First-principles data

PBEsol run on PtSn2 (P21/c), (010) surface plane, slab thickness = 13.1 Å finished: work function = 4.26 eV
r²SCAN run on BSiGeAs (P-4) finished: energy of formation = -0.03 eV per atom